First-principles data

Within r2SCAN, orthorhombic nickel germanide(010) (3.5 Å film) is found to have a γ_surf of 1.33 J m⁻².

monoclinic FeCrSi2 (P21) was studied in PBE (remark: doubtful: it includes the strain energy of another functional's geometry), where its heat of formation equals -0.33 eV atom⁻¹.

Within LDA, substitutional Sb on the Sn site in 2H-tin disulfide (P-3m1) (1 in 9) (remark: doubtful) is found to have a total spin moment per cell of 0.151 μB and a maximum atom-resolved spin moment of 0.018 μB.

Within PBEsol, a sheet of TaMoTeSe3 (remark: doubtful) is found to have an electronic density of states near the Fermi level (within about 0.4 eV) of 0.539 states/eV per atom.

A neutral missing Ti atom in monoclinic TiZnTe4 (P2/m) (24-atom cell, from the pure elements) was studied in PBE (remark: doubtful: it includes the strain energy of another functional's geometry), where its formation enthalpy equals 2.66 eV.

Sc3Al2N5 (C2/m) was studied in PBEsol, where its calculated largest spacing between adjacent energy levels near the Fermi level equals 0.402 eV and its calculated electronic gap between occupied and empty levels equals 0.402 eV.

Within PBE, a sheet of α-MoO3 (Pnma) (1 layer) is found to have an electron affinity (EA) of 6.78 eV. When MoO3 (Pnma) is measured, the electron affinity is 6.4 eV.

Substitutional Ga on the Si site (site 4 of 4) in monoclinic Ir2PtNiSi4 (Pm) (6.25% Ga) was studied in PBE, where its electronic density of states near the Fermi level (within about 0.4 eV) equals 0.260 states/eV per atom.

ilmenite magnesium metastannate(11-20) (7.9 Å film) was studied in PBEsol, where its average nearest-neighbor distance equals 2.007 Å, its slab thickness d between the centres of the outermost atoms equals 7.312 Å and its smallest interatomic separation equals 1.914 Å.

Within SCAN, a 2D form of rhombohedral tungsten disulfide (1 layer) is found to have an electron affinity (EA) of 4.00 eV.

Within PBE, monoclinic TiGeSi(001) (C2/c) (8.7 Å film) is found to have an electronic density of states near the Fermi level (within about 0.2 eV) of 0.767 states/eV per atom.

Within HSE06, the (101) facet of cooperite (platinum(II) sulfide) (18.1 Å film) is found to have a calculated electronic band gap of 1.40 eV. When bulk PtS (tetragonal, B17, P42/mmc) is measured, the optical gap is 0.8 eV (polycrystal).